DFT results

Q: What does WC give for Ni$_{2}$RuW$_{2}$Si$_{4}$ (11$\bar{2}$0) (P3m1, No. 156) (thickness t = 7.8 Å)?
A: The work function is 4.54 eV.

Task: estimate the r2SCAN+rVV10 result for Co$_{2}$Sc (10$\bar{1}$0) (P6$_{3}$/mmc, No. 194) (thickness t = 12.4 Å).
Answer: work function 3.50 eV

Task: estimate the r2SCAN+SOC result for SnRh$_{8}$ (1 0 0) (I4/mmm, No. 139) (thickness t = 8.1 Å).
Answer: work function 4.31 eV

Q: What does GGA-PBEsol give for AlSc$_{2}$N$_{3}$ (1 0 0) (P2$_{1}$/m, No. 11) (thickness t = 16.0 Å)?
A: The work function is 3.53 eV.